DFT results

Within r2SCAN with HSE06 band edges, antisite phosphorus on the gallium sublattice ($\mathrm{P_{Ga}}$) in chalcopyrite Ga$_{0.5}$Al$_{0.5}$P (defect formation energy minimized over growth conditions) is found to have a defect formation enthalpy with the Fermi energy at midgap of 1.66 eV.

Within r2SCAN+rVV10 with HSE06 band edges, the cadmium vacancy ($\mathrm{V_{Cd}}$) in ordered CdSnSb$_{0.5}$P$_{1.5}$ [C2] (defect formation energy minimized over growth conditions) (remark: further charges may be stable) is found to have a defect formation enthalpy with the Fermi energy at midgap of 1.74 eV.